cobalt disilicide, A step (close-packed, with a square microfacet) on the (111) surface, fluorite structure, unreconstructed, one layer high
functional: r²SCAN+rVV10 on rescaled PBEsol geometries
remark: not checked against measurements; not resolved from the numerical error
step-step interaction coefficient A (energy per unit length A/w², terrace width w): 677 meV Å

aluminum (#225), open step along [11-2] on the (111) surface, unreconstructed, one layer high
functional: RPBE on rescaled PBEsol geometries
remark: not checked against measurements; not resolved from the numerical error
step-step interaction coefficient A (energy per unit length A/w², terrace width w): 19 meV Å

nickel (#225), A step (close-packed, with a square microfacet) on the (111) surface, unreconstructed, one layer high
functional: r²SCAN+rVV10 on rescaled PBEsol geometries
remark: not checked against measurements; not resolved from the numerical error
step-step interaction coefficient A (energy per unit length A/w², terrace width w): 55 meV Å

Rh (Fm-3m), step along [010] on the (100) surface, unreconstructed, one layer high
functional: LDA on rescaled PBEsol geometries
remark: not checked against measurements; not resolved from the numerical error
step-step interaction coefficient A (energy per unit length A/w², terrace width w): 103 meV Å

Cu (Fm-3m), B step (close-packed, with a triangular microfacet) on the (111) surface, unreconstructed, one layer high
functional: GGA-PBEsol
remark: not checked against measurements; fitted to a few narrow terraces
step-step interaction coefficient A (energy per unit length A/w², terrace width w): 187 meV Å

Mo (Im-3m), step along [-111] on the (211) surface, unreconstructed, one layer high
functional: RPBE on rescaled PBEsol geometries
remark: not checked against measurements; not resolved from the numerical error
step-step interaction coefficient A (energy per unit length A/w², terrace width w): -259 meV Å

TiN (Fm-3m), open step along [11-2] on the N-ended (111) surface, unreconstructed, one layer high
functional: r²SCAN+rVV10 on rescaled PBEsol geometries
remark: not checked against measurements; may include a rearrangement that the flat terrace's cell can't make; the unreconstructed terrace may be unstable against steps; a single point with large forces left, so relaxing it would change the energy; fitted to a few narrow terraces
step-step interaction coefficient A (energy per unit length A/w², terrace width w): 3355 meV Å